formula  symmetry  method  result  measured
WTaRbO6  P4_1, no. 76  DFT-r2SCAN  formation energy from the elements -2.70 eV/atom  -
YAG (Y3Al5O12)  Ia-3d  DFT-r2SCAN  theoretical band gap 5.10 eV  band gap 6.6 eV (garnet)
PbTb2C  P6_3/mmc, no. 194  DFT-PBEsol  full-QHA αV/3 at room temperature (PBEsol) 9.5 ppm/°C; PBEsol share of the thermal expansion from γ > 0 modes offset by γ < 0 modes at room temperature 0.0 %  -
Pd3AgO3  Pmm2, no. 25  DFT-r2SCAN  magnetic moment 0.00 μ_B/atom  -
half-Heusler SnCuMg  -  a learned potential, on slabs that it relaxed and DFT didn't  Wulff-averaged surface energy from slabs optimized by a machine learning interatomic potential without DFT relaxation 1.13 J/m²; area fraction of the dominant facet family in the Wulff shape (MLIP-relaxed slabs, no DFT relaxation) 33 %; equilibrium morphology flatness from MLFF-optimised slabs without DFT re-optimisation 1; Wulff shape elongation (MLIP-relaxed slabs, no DFT relaxation) 1; Wulff shape sphericity (MLIP-relaxed slabs, no DFT relaxation) 0.97  -
TiLi2Se3  C2/m, no. 12  r²SCAN+rVV10  magnetic moment 0.00 μ_B/atom  -
LiTlS  P4/nmm  r²SCAN+rVV10, averaged at 300 K  direction-averaged hole mass 0.79 m_0  -
Bi2KTe4  P4/mmm, no. 123  vdW-DF-cx  theoretical density 6.83 g/cm3; energy above the convex hull of competing phases 370 meV/atom; Fermi-level density of states 0.75 per eV per atom  -